First-principles data

compound; symmetry; case; theory; remark; result
PbZn7O8; #156; +4.5% biaxial strain in the (0001) plane, other dimensions held; HSE06; -; calculated band gap 2.04 eV
NbPt6Ga; #123; -; MS2; -; DOS within ~0.2 eV of E_F 0.331 states/eV per atom
Ag5Sn2; P-1; +0.8% biaxial strain in the (010) plane; r2SCAN; -; V/N 19.5 Å³/atom
Pb3STe2; #71; -; r2SCAN; -; ΔE_f -0.53 eV atom⁻¹
SrCaTiO4; Cmcm; on the lattice of SrCaGeO4; r2SCAN; -; Debye temperature from elastic constants 649.1 K
CuVF6; #148; on the lattice of CrVF6; PBEsol; -; net magnetization 0.00 μB per atom
MnCo2Zn3; #65; -0.5% biaxial strain in the (001) plane; MACE-MPA-0 (machine-learned potential); -; "E(ε) − E(0) 0.234 meV per atom; average in-plane stress (σ_xx + σ_yy)/2 (tensile > 0) -0.633 GPa"
Ag2FeCuP2O8; #81; on the lattice of Ag2FeCuAs2O8; PET-OMat-S (machine-learned potential); doubtful: it relaxed to a cell whose proportions differ from the given one's by over 8%; "VRH shear modulus G 19.83 GPa; Young's modulus E in the Hill approximation 50.96 GPa; elastic stiffness coefficient c11 101.2 GPa; elastic stiffness coefficient c12 36.01 GPa; elastic stiffness coefficient c13 31.53 GPa; elastic stiffness coefficient c33 30.98 GPa"
Ru3Ni; #44; -; vdW-DF3-opt1; -; V/N 12.8 Å³/atom
C5H8O3; C2/c; -; TASK; -; calculated band gap 7.62 eV
Pt3PdGe4; #6; -; r2SCAN; -; Pd-site bond length averaged over the 10 nearest neighbours 2.749 angstrom
MnGeSe4; #10; spins alternating (100) planes; r2SCAN+rVV10; -; net magnetization 0.00 μB per atom
Y2Mn2Ga2B; C2/m; -; PBEsol; without LO-TO splitting; highest phonon wavenumber at q = 0 (without LO–TO splitting) 581 1/cm
C12H12S4; P21/c; at 3 GPa; TASK; -; effective mass of electrons 5.38 m_e
Hf3TiBi2As2; #156; -; r2SCAN; -; "DOS within ~0.2 eV of E_F 0.283 states/eV per atom; VRH shear modulus G 59.12 GPa; Young's modulus E in the Hill approximation 150.4 GPa; elastic stiffness coefficient c11 159.9 GPa; elastic stiffness coefficient c12 76.11 GPa; elastic stiffness coefficient c13 85.85 GPa"
Cs2ZnGeSe4; P4/nbm; -; SevenNet-0 (machine-learned potential); -; "VRH shear modulus G 7.31 GPa; Young's modulus E in the Hill approximation 19.43 GPa; elastic stiffness coefficient c11 28.32 GPa; elastic stiffness coefficient c12 12.99 GPa; elastic stiffness coefficient c13 7.72 GPa; elastic stiffness coefficient c33 64.27 GPa"
K2CaI4; #139; -; HSE06; -; calculated band gap 4.36 eV
Ti2FeN; #166; -; PBEsol; -; "DOS within ~0.2 eV of E_F 0.558 states/eV per atom; average electron speed at the Fermi level 2.750 10⁵ m/s; near-E_F spin polarization 9.45 %; VRH shear modulus G 77.51 GPa; Young's modulus E in the Hill approximation 204.7 GPa; elastic stiffness coefficient c11 393.9 GPa"
scheelite-type KTcO4; #88; -0.8% biaxial strain in the (001) plane; PBEsol; -; strain along the (001) plane normal 0.717 %
ZrCo5Al2; #166; -; HISS; -; calculated band gap 0.00 eV
TiNb4; #12; +0.8% uniaxial strain along [100]; LDA; -; DOS within ~0.2 eV of E_F 1.486 states/eV per atom
SnGeSi10; #156; -; MS0; -; V/N 21.4 Å³/atom
CaPdIn6; #123; -; PET-OMAD-S (machine-learned potential); -; V/N 24.9 Å³/atom
Ba3Ag2P4; #12; -; PBEsol; -; P-site bond length averaged over the 3 nearest neighbours 2.445 angstrom